reaction NbCl₅* + Si* → NbCl₄* + SiCl* on Si-terminated NbSi₂(101̄2) precovered with 13.7 Si per nm², 1.53 nm² cell by optB88-vdW//rev-vdW-DF2 (remark: the same calculation in rev-vdW-DF2 missed its lab check on clean surfaces' barriers; a ligand has nearly left the adsorbed molecule; the surface itself rearranges; the layer has a lower arrangement that the search missed) => reaction barrier referenced to the separately adsorbed reactants 0.76 eV
A-lanthanum sesquioxide, Co dopant on a La site (CoLa), charge -1, spin 3/2, about C3v symmetry, nucleus: O with 5 La at 2.41 to 2.82 Å, 3.55 Å from the atom with the most spin, mean of 3 alike by hybrid DFT (HSE06) => ¹⁷O isotropic hyperfine coupling constant -0.24 MHz, ¹⁷O anisotropic HFCC A_aniso (A∥ = A_iso + 2A_aniso) -0.34 MHz, oxygen-17 quadrupole coupling constant (QCC) 1.44 MHz, electric field gradient asymmetry parameter 0.14, atomic spin population (Voronoi partitioning) 0.002 electrons, p-projected spin magnetization within the atom's PAW sphere 0.002 electrons
clean Al(100) surface after addition of 3.1 O/nm², recoil ejection of O from the surface, kick along the outward normal to the O atom, which has 3 O-Al bonds to the surface and is outermost, 1.27 nm² cell at 0 K, one trajectory after a recoil of 10.07 eV by r2SCAN molecular dynamics => magnetization integrated over the atomic spheres of the O at 4.98 fs 0.00 μB, magnetization integrated over the atomic spheres of the O at 10.54 fs 0.00 μB, magnetization integrated over the atomic spheres of the O at 16.14 fs 0.64 μB, magnetization integrated over the atomic spheres of the O at 24.48 fs 1.01 μB, magnetization integrated over the atomic spheres of the O at 34.44 fs 1.13 μB, magnetization integrated over the atomic spheres of the O at 44.01 fs 1.19 μB
diamond cubic Si (Fd-3m), B on Si's site next to interstitial Si, net spin 1 μB at charge 0 and 0 μB at charge -1 by HISS (remark: one charge is never the lowest (negative U); such barriers missed their lab check, and real ones can be far lower) => electron capture barrier Eb (classical, CCD, initial charge state q = 0) 0.02 eV, Marcus activation energy for electron capture by the defect in charge state 0 0.01 eV, Marcus barrier for hole capture in charge state -1 0.47 eV
interstitial Zr in amorphous Hf₄₁Si₁₁N₄₈, relaxed from the largest voids, mean over sites by RPBE on r2SCAN geometries (remark: not checked against measurements; a learned potential made the glass) => dissolution energy relative to bulk Zr 0.16 eV
silicon nitride wet-etch step in which water, aided by H₃PO₄, cleaves the Si–N bond of SiF₂-NH in the ring cluster model SiF₂NH(SiH₂NH)₂ in aqueous solution, 3 further explicit waters, etchant at 1 mol/L, associative path by ωB97M-V/C-PCM//B3LYP-D4 (remark: this method missed its lab check) => relative Gibbs energy of the pre-reactive complex (25 °C, separated reactants as zero) 39.1 kJ/mol, Gibbs energy change from the separated reactants to the first intermediate (adduct) at 25 °C 31.6 kJ/mol, ΔG(separated reactants → TS2) at 25 °C (H transfer) 39.2 kJ/mol, ΔG(separated reactants → adduct Int2) at 25 °C 12.2 kJ/mol, Gibbs free energy of TS3 (Si-O bond formation) relative to the separated reactants at 25 °C 41.7 kJ/mol, Gibbs free energy of the third intermediate (adduct) relative to the separated reactants at 25 °C 11.9 kJ/mol
H₂O₂-mediated Nb–O bond scission in the Nb₂O₅ model cluster NbO(OH)₂-ONbO(OH)₂ in water without cleavage of the etchant's O–O bond, 3 further explicit waters, etchant at 1 mol/L, a path on which the metal first binds the new group by PBE0-D3(BJ)/SMD//B3LYP-D4 (remark: this method missed its lab check; no saddle was found, so a constrained structure stands in for it; includes the metal's uptake of water; the metal may hold too few waters; forms with a further bridge, which can be much lower, were left out) => G(TS4) − G(separated reactants) for Nb-O cleavage at 25 °C 1.2 kJ/mol
β-gallium sesquioxide (C2/m, #12), C dopant on an O site paired with a Mg dopant on a Ga site (CO–MgGa), charge 0, spin 1/2, on the O site with 3 Ga at a mean 1.91 Å and the Ga site with 6 O at a mean 2.00 Å, about C1 symmetry, nucleus: Mg with 5 O at 1.98 to 2.10 Å, part of the defect, 2.74 Å from the atom with the most spin by PBEsol on HSE06 geometries => CQ(²⁵Mg) 12.5 MHz, atomic spin population (Voronoi partitioning) 0.032 electrons
transition state of the gas-phase protolysis Ru(CH3)Cp(CO)2 + HCl → Ru(CH3)Cl(CO)2 + CpH, singlet path by ωB97X-V => distance between the H and C atoms of the bond being made 1.86 Å, Mayer bond order of the forming H-C bond 0.12
Ir(acac)2* + O* → Ir(CH₃C(O)CHC(CH₂)O)(acac)* + OH* on Ir(100), acac: acetylacetonate by optB88-vdW//rev-vdW-DF2 (remark: this method puts whole depositions too far uphill) => reaction energy E_rxn, non-interacting separate adsorbates -0.57 eV
rearranged form of bare monoclinic HfO2(001), then modified (O replaced by 2 Br: 0.9 per nm²), recoil ejection of HfBr from the surface, kick along the outward normal to the group HfBr as a whole with ligands that it shared with its neighbours, which has 4 Hf-O and 1 Hf-Br bonds to the surface and whose Hf lies 1.93 Å below the highest atom, 1.06 nm² cell at 0 K by HSE06 on r2SCAN geometries (remark: not checked against measurements) => rigid separation energy of neutral HfBr from the surface (no atoms relaxed) 18.62 eV
Ta(CH₃)₃Cl₂* dissociation to Ta(CH₃)₃Cl* + Cl* on the (110) face of Al-terminated Al₃Ta carrying 7.2 CH₃ per nm², 1.4 nm² cell by RPBE//rev-vdW-DF2 (remark: the layer has a lower arrangement that the search missed; only an estimate, as no saddle converged; it binds differently on the clean surface) => difference in gas-referenced transition-state energy between the covered and clean surfaces (covered − clean) 2.34 eV
reaction of MoCl₄ with H₂O₂ to form Mo(OOH)Cl₃ and HCl in the gas phase by ωB97X-D3(BJ) => length of the reacting Mo–Cl bond in the first reactant 2.22 Å, Mayer bond order (MBO) of the reactive Mo–Cl bond in the first reactant 1.12, Hirshfeld charge of Mo in the first reactant 0.61 e, H–O bond length (reacting bond, second reactant) 0.97 Å, H–O Mayer bond order in the second reactant (reacting bond) 0.98
niobium monophosphide (I4₁md, #109), freestanding 0.67 nm (100) film, 4 atomic layers, with 2.6 Cl atoms/nm² adsorbed in an ordered layer on the top face, 300 K, current along [001] by DFT (r2SCAN) (remark: not checked against measurements) => ballistic conductance per unit width at E − EF = -0.2 eV 1.21 G₀/nm, ballistic conductance per unit width at E − EF = -0.1 eV 1.79 G₀/nm, ballistic conductance per unit width at E − EF = +0.1 eV 1.78 G₀/nm, ballistic conductance per unit width at E − EF = +0.2 eV 1.53 G₀/nm
Ge₄Se₃S (P1̄, #2), Br dopant on a Se site (BrSe), an ordered alloy, on the 2i site with 3 Ge neighbours at a mean 2.56 Å by r2SCAN+rVV10 with HSE06 band edges (remark: this method missed its lab check) => highest stable defect charge state 1 e, minimum stable charge state -1 e
monoclinic ZrO2 (P21/c), Se on O's site, charge -1, spin 1/2, on the O site with 3 Zr at a mean 2.09 Å, about C1 symmetry, nucleus: Zr with 7 O at 2.04 to 2.34 Å and 1 Se at 3.42 Å, 4.03 Å from the atom with the most spin by PBEsol on HSE06 geometries (remark: not checked against measurements; the sign means little, as η is near 1) => ⁹¹Zr nuclear quadrupole coupling constant (NQCC) 27.3 MHz